Computed values

HSE06 on r²SCAN geometries predicts that an O atom (bonded to 3 In and 1 Zn; 3.38 Å from the defect) at an O vacancy holding one H (charge -1; as H on metal; the missing O was bonded to 1 In, 1 Ga and 1 Zn; nearest metals In at 1.7 Å, Zn at 1.8 Å, Ga at 2.3 Å, In at 3.7 Å and In at 4.2 Å) in reduced-density amorphous InGaZnO4 (ρ = 4.75 g cm⁻³) (remark: such values missed their lab check; a learned potential made the glass; metals trap two of the electrons, and in HSE06 such forms are almost never as stable as charge +1) has a quadrupole coupling C_Q of ¹⁷O of 2.52 MHz.